DFT results

1. α-cristobalite SiO2(101) with 4.9 single silanols per nm², band of the bend of OH bonded to Si (the higher in wavenumber of 2 such; one mode per cell) at the reacting site after the step O-H* + SiPh(OMe)3 → O-SiPh(OMe)2* + MeOH, 1.6 nm² cell: PBEsol (remark: not checked against measurements; the product may have lower forms; rough, from few k-points) absolute IR intensity A per cell (E ∥ surface, both directions summed) 43 km/mol
2. hydroxylated (001) surface of monoclinic HfO2 with 7.6 bridging OH groups per nm², band of the bend of OH bonded to two Hf (the 2nd highest in wavenumber of 3 such; one mode per cell) at the reacting site before the step O-H* + SiMe3(NMe2) → O-SiMe3* + HNMe2, in-plane cell area of 1.1 nm²: rev-vdW-DF2 (remark: not checked against measurements) IR band intensity per simulation cell (electric field along the surface normal) 13 km/mol
3. H/Si(110) at 1 ML coverage (one H atop each surface Si), band of the antisymmetric Si-C stretch of CH3 bonded to Si (mixed with the rock of CH3 bonded to Si; one mode per cell) at the reacting site after the step Si-H* + SiMe3(NMe2) → Si-SiMe3* + HNMe2, in-plane cell area of 1.3 nm²: rev-vdW-DF2 (remark: not checked against measurements; the product may have lower forms) IR band intensity per simulation cell (electric field along the surface normal) 0.0 km/mol
4. β-Si3N4(0001) with 6.0 NH2 and 6.0 NH per nm², band of the umbrella of CH3 bonded to Si (2 modes per cell) at the reacting site after the step N-H* + SiMe3Cl → N-SiMe2Cl* + CH4, 1.5 nm² cell: PBEsol (remark: not checked against measurements; the product may have lower forms; rough, from few k-points) absolute IR intensity A per cell (E ∥ surface, both directions summed) 54 km/mol
5. Ge(100)-(2×1):H with one H bonded to each Ge of every dimer, band of the antisymmetric Hf-Cl stretch of Cl bonded to Hf (2 modes per cell) at the reacting site after the step Ge-H* + HfCl4 → Ge-HfCl3* + HCl, in-plane cell area of 1.3 nm²: PBEsol (remark: not checked against measurements; the product may have lower forms) IR band intensity per simulation cell (electric field along the surface normal) 1.1 km/mol
6. AlN(10-10), with one NH2 on each top Al and one H on each top N, band of the Mo-N stretch of NH bonded to Al and Mo (mixed with the Al-N stretch of NH bonded to Al and Mo; bend of NH bonded to Al and Mo; one mode per cell) at the reacting site after the step N-H* + MoO2Cl2 → N-MoO2Cl* + HCl, 0.9 nm² cell: PBEsol (remark: not checked against measurements; the product may have lower forms) IR band intensity per simulation cell (electric field along the surface normal) 42 km/mol
7. OH-terminated α-Al2O3(0001) with 15.3 bridging OH nm⁻², band of the bend of OH bonded to two Al (mixed with the bend of OH bonded to two Al and Hf; the lower in wavenumber of 2 such; one mode per cell) at the reacting site after the step O-H* + HfCl4 → O-HfCl3* + HCl, in-plane cell area of 1.4 nm²: PBEsol (remark: not checked against measurements; the product may have lower forms) IR band intensity per simulation cell (electric field along the surface normal) 11 km/mol